Calculated properties

DFT-PBEsol predicts that a (100) film of Sc5HfN4 (about 13 Å thick (on the ordered crystal's own axes), with Bi for the outermost Sc) has a density of states within about 0.2 eV of the Fermi level of 0.236 states/eV per atom.
r2SCAN+rVV10 predicts that tetragonal Zr-Co-Al compound Zr2Co2Al [P4/mbm] has a density of states within about 0.2 eV of the Fermi level of 0.916 states/eV per atom.
r2SCAN+rVV10 predicts that trigonal iridium nickel antimonide (IrNi2Sb6) [P-31m] has a density of states within about 0.2 eV of the Fermi level of 0.282 states/eV per atom.
vdW-DF2 gives the (101) surface of Ag3Cu7 [P4/mmm] (5.6 Å film) (remark: doubtful) a density of states within about 0.2 eV of the Fermi level of 0.342 states/eV per atom.